Simulation summary

cubic LiMgAs (110) surface (F4̄3m), slab thickness = 11.0 Å | DFT-PBE | electron affinity χ: 3.19 eV
trigonal CaMg₂Sb₂ (0001) surface (P3̄m1), slab thickness = 15.2 Å | RPBE | electron affinity χ: 2.66 eV
GaP (gallium(III) phosphide), (110) film, approximately 10 Å thick | PBE+D3(BJ) | electron affinity χ: 4.29 eV
GaAlN₂, (11-20) film, approximately 8 Å thick | HSE06@PBE | electron affinity χ: 3.30 eV
KI, (001) film, about 11 Å thick | DFT-PBE | electron affinity χ: 1.79 eV
GaS (gallium(II) sulfide), sheet | DFT (LDA) | electron affinity χ: 3.66 eV
hexagonal NaSnN (112̄0) surface (P6₃mc), slab thickness = 10.0 Å | r2SCAN+D3(BJ) | electron affinity χ: 2.71 eV
rhombohedral BiSbSTe₂ (R3m), sheet, 2 layers thick | DFT-HSE06 (remark: doubtful) | electron affinity χ: 5.43 eV